Simulation summary

Formula & Symmetry & Method & ε′(633 nm) & Imaginary permittivity ε″ at 633 nm \\
\hline
Mg3PtN & Pm-3m & r²SCAN & 12 & 6.4 \\
LiCeNi$_4$ & F$\bar{4}$3m & r²SCAN & -5.9 & 25 \\
Sr$_2$IrSn$_8$ & P4/mmm & r²SCAN & -16 & 26 \\
SrZrTe$_4$ & Cmcm & r²SCAN+rVV10 & 6.2 & 8.7 \\
SrAu$_4$Si & Cmcm & r²SCAN & -12 & 15 \\
Ca4In5Sn2 & P2/m & r²SCAN & -11 & 17 \\
HfCuAl$_2$ & Cmcm & r²SCAN & 0.26 & 18 \\
Ca$_3$IrIn & Fmmm & r²SCAN & -6.8 & 13 \\
WPd$_6$Cu$_5$ & Cmmm & r²SCAN & -9.4 & 39 \\
TlBa$_5$I$_4$ & I4/m & r²SCAN+rVV10 & 0.60 & 5.4 \\
La$_2$CoGaBi & P4/mmm & r²SCAN+rVV10 & 5.5 & 20 \\
Sr$_5$Al$_2$Sn$_5$ & C2/m & r²SCAN & 0.64 & 19 \\